Calculated properties

Task: estimate the DFT (r2SCAN) result for an Ca atom inserted into amorphous Si2N2O (charge 0, mean over cells) (remark: a learned potential made the glass).
Answer: Bader charge of Ca at the transition state of migration 1.49 e, net spin moment at the transition state of migration 0.0 μB, dNN(Ca) at the migration transition state 2.16 Å and E_strain(TS) of the amorphous host, migration 5.74 eV

Task: estimate the HSE06 (relaxed in HSE06) + transition-state theory with r²SCAN prefactors result for vacant O site in amorphous Ga2O3 (180-atom sample no. 1) (remark: a learned potential made the glass; not checked against measurements).
Answer: activation energy Ea for diffusion of the defect with charge +2 between 100 and 400 °C 2.05 eV and log10 of the diffusion pre-exponential factor D0 in cm²/s, charge state +2, 100 to 400 °C -0.3

Task: estimate the LC-ωPBE-D3(BJ)/SMD//B3LYP-D4 with no outer waters result for the aqueous conversion of [Zr(C4H2O4)(OH)2(H2O)2] (distorted octahedral, singlet, ligand bound by 2 carboxyl O) to [Zr(C4H2O4)(OH)2(H2O)5] (square antiprismatic, singlet, ligand bound by 1 carboxyl O) (balanced by liquid water; ligand, in any protonation state: maleate) (remark: not checked against measurements).
Answer: standard Gibbs free energy change at 25 °C 58.3 kJ/mol

Task: estimate the DFT (r2SCAN) result for tetragonal (P42/nmc) ZrO2 with Eu on 6.25% of the cation sites and compensating vacancies on 1.56% of the O sites (stress-free, one quasi-random Zr30Eu2O63 cell) (remark: not checked against measurements).
Answer: pseudocubic lattice parameter, shortest axis 5.115 Å, median of the three pseudocubic lattice parameters 5.124 Å and max(apc, bpc, cpc) 5.214 Å

Q: What does HSE06 on r²SCAN geometries give for an O atom (bonded to 3 Ga and 1 Zn; 3.58 Å from the defect) at interstitial H (charge +1; as a hydroxyl; nearest metals Zn at 2.5 Å, Ga at 2.5 Å, Ga at 2.6 Å, Zn at 2.6 Å and Ga at 2.7 Å) in amorphous oxide with a metal composition of In:Ga:Zn = 1:4:1 (remark: such values missed their lab check; a learned potential made the glass)?
A: The ¹⁷O quadrupolar coupling constant C_Q is -2.69 MHz.

Task: estimate the DFT (r2SCAN) result for an H atom (neighbours In at 1.83 Å (which has 4 O), In at 2.20 Å (5 O); nearest O at 2.75 and 2.78 Å) at an O vacancy holding one H (charge +1; as H on metal; the missing O was bonded to 3 In; nearest metals In at 2.0 Å, In at 2.3 Å, In at 2.3 Å, Zn at 3.0 Å and In at 3.4 Å) in a-InZnO (In:Zn = 5:1) (remark: such values missed their lab check, which had only other elements; a learned potential made the glass).
Answer: ²H C_Q 0.045 MHz and electric-field-gradient (EFG) asymmetry η 0.45

Q: What does transition-state theory with Eckart tunneling on CCSD(T)//ωB97X-D3(BJ) give for the gas-phase protolysis MoF6 + CH3CH2OH → Mo(CH3CH2O)F5 + HF (remark: the same calculation in ωB97M-V missed its lab check on rates; its basis overbinds saddles with such heavy atoms, so the barrier is probably too low)?
A: The decadic logarithm of the reaction rate constant in cm³ per molecule per second at 100 °C in the high-pressure limit is -19.9, the decadic logarithm of the reaction rate constant in cm³ per molecule per second at 200 °C in the high-pressure limit is -18.8, the decadic logarithm of the reaction rate constant in cm³ per molecule per second at 300 °C in the high-pressure limit is -18.1 and the decadic logarithm of the reaction rate constant in cm³ per molecule per second at 400 °C in the high-pressure limit is -17.5.

Task: estimate the r²SCAN+rVV10 result for tetragonal P42/nmc HfO2 with Mg and Ta substituting 3.12% and 6.25% of the cations, respectively (stress-free, one quasi-random Hf29Ta2MgO64 cell).
Answer: average effective coordination number of O 3.2 and mean interatomic distance from O to its bonded neighbors 2.119 Å

Q: What does ωB97M-V/SMD//B3LYP-D4 give for transition state 3 in the aqueous-phase Hf–O scission of the HfO2 model cluster Hf(OH)3-OHf(OH)3 by HF (4 further explicit waters, etchant at 1 mol/L, a path on which the metal first binds the new group; at this point: Hf-O breaks)?
A: The Wiberg bond index (WBI) for the Hf-O bond to the departing group is 0.10, the IAO charge on the central Hf atom is 1.79 e and the IAO charge on the leaving O is -0.69 e.

Q: What does r²SCAN+rVV10 give for the band of the O-H stretch of hydrogen-bonded OH bonded to two Al (the lower in wavenumber of 2 such; one mode per cell) at the reacting site before the step O-H* + O-Hf(OH)3* → (O)2Hf(OH)2* + H2O (earlier: HfCl4 binds at O-H and loses Cl as HCl, then H2O replaces the grafted group's Cl with OH, releasing HCl (three times)) on hydroxylated alpha-Al2O3 (0001) carrying 15.3 × 10¹⁴ bridging OH/cm² (1.4 nm² cell)?
A: The ⟨d⟩ of the stretching bonds is 0.971 Å, the bond-parallel Cartesian force constant k∥ between the two bonded atoms is 44.6 eV/Å² and the hydrogen-bonded H···O separation is 1.92 Å.

Q: What does HSE06 at r²SCAN's lattice give for Si on Hf's site next to W on Hf's site in monoclinic HfO2 (P21/c) (charge +1, C1 symmetry)?
A: The mean separation of the defect's silicon atom from 3 neighbouring oxygen atoms is 1.658 Å.

Q: What does DFT (r2SCAN) give for an O monovacancy (VO) in alpha-quartz germanium(IV) oxide (net spin 1 μB at charge +1 and 0 μB at charge 0, in a metastable form at charge 0) (remark: one charge is never the lowest (negative U); such energies were too low in their lab check)?
A: The classical (Franck-Condon) emission energy for radiative electron capture at charge +1 is 0.36 eV, the vertical photoionization energy for electron emission from charge state 0 is 2.75 eV, the vertical emission energy for recombination of a valence band hole with the defect in charge state 0 is 1.46 eV and the vertical photoionization energy for hole emission from charge state +1 is 3.86 eV.